Calculated properties

crystal & case & method & remark & result \\
\hline
dissociation of adsorbed Si$_2$H$_6$ into 2 adsorbed SiH$_3$ on Ir(111) at an acac precoverage of 3.1 nm⁻² & 1.61 nm² cell, acac: acetylacetonate & harmonic transition-state theory on r²SCAN+rVV10//rev-vdW-DF2 & the same calculation in rev-vdW-DF2 missed its lab check on clean surfaces' barriers; a bond is so stretched that an adsorbate may be little more than its pieces; the layer rearranges into a higher form than its reference, and a lower one may exist; the layer has a lower arrangement that the search missed; the search may have missed a lower arrangement of the layer; the path may rise further; only an estimate, as no saddle converged & log10 of the backward rate constant in site⁻¹ s⁻¹ at 300 °C and unit coverages -25.3 \\
reaction Al(C2H5)2(Cp)* → Al(C$_2$H$_5$)$_2$* + (Cp)* on Al/Co-terminated CoAl(110) & - & harmonic transition-state theory on rev-vdW-DF2 & this method missed its lab check on barriers; an adsorbate's ring lies on the surface, and has nearly left its metal; the program warned about an electronic state; no saddle was found on the path & log10 k$_f$(200 °C) in s⁻¹ 9.2; log10 k$_f$(300 °C) in s⁻¹ 10.3; log10 k$_f$(400 °C) in s⁻¹ 11.1 \\
fivefold site on the (100) surface of ScF$_3$ & reaction Sc* + N2H4(g) → Sc(N2H4)* at a top Sc atom (originally bonded to 5 F), 1.62 nm² cell & ωB97M-V//r²SCAN+rVV10 & not checked against measurements; includes a rearrangement of the surface & reaction energy ΔE for taking up the ligand -2.04 eV \\
4-atom zinc cluster on the (111) surface of copper & lowest heaped or upright form & r²SCAN+rVV10 & - & minimum Zn–Zn distance within the cluster 2.43 Å; shortest interatomic distance to Cu in the surface 2.38 Å; cluster net charge from Bader analysis 0.46 e; total Hirshfeld spin moment of the cluster 0.0 Bohr magnetons; cluster/support interaction energy with the isolated cluster kept at its adsorbed geometry (positive for attraction) 5.28 eV \\